DFT results

1. trigonal Mn2SrAs2 (space group P-3m1), germanium at the arsenic position, 1-in-12 replacement: MACE-MPA-0 (machine-learned potential) (remark: not the ground state) substitutional energy 0.87 eV